Computed values

## gaseous SnF2(NH2)2⁺, doublet, cation of: diamidodifluorotin
ωB97X-D3(BJ) results
N–Sn–N angle: 107 °